DFT results

r²SCAN+rVV10 gives Im-3m W(110) deposited on P6/mmm TiB2(10-12) a W_sep of 4.52 J/m2, a shortest film–substrate distance of 2.12 Å and a contact potential difference (CPD) of -0.201 eV.
r²SCAN+rVV10 gives R-3m Bi(01-12) on Pnma NiSi(011) a W_sep of 1.27 J/m2, a shortest film–substrate distance of 2.68 Å and a contact potential difference (CPD) of -0.690 eV.
r²SCAN+rVV10 predicts that Fm-3m MgO(100) deposited on Fdd2 Ba3P4(010), fit 2 has a W_sep of 0.439 J/m2, a shortest film–substrate distance of 2.77 Å and an interfacial dipole of -0.0637 eV.
r²SCAN+rVV10 predicts that Pnma NdGaO3(001) deposited on Pnma LaGaO3(100) has a W_sep of 3.25 J/m2, a shortest film–substrate distance of 1.96 Å and an interfacial dipole of 0.179 eV.
r²SCAN+rVV10 gives Im-3m Ta(110) deposited on Fm-3m Pd(110), fit 3 a W_sep of 5.45 J/m2, a shortest film–substrate distance of 2.55 Å and a contact potential difference (CPD) of 0.0123 eV.
r²SCAN+rVV10 predicts that Fm-3m SrF2(111) deposited on Fm-3m HfO2(111) has a W_sep of 0.800 J/m2, a shortest film–substrate distance of 2.07 Å and an interfacial dipole of -1.03 eV.
r²SCAN+rVV10 predicts that P6_3/mmc Ru(0001) deposited on P-62m Pd2Ge(10-10) has a W_sep of 3.53 J/m2, a shortest film–substrate distance of 2.46 Å and a contact potential difference (CPD) of 0.441 eV.
r²SCAN+rVV10 predicts that Fm-3m Pt(100) deposited on Fm-3m HgF2(111), fit 3 (remark: this method failed a lab check: work of separation) has a W_sep of 1.24 J/m2.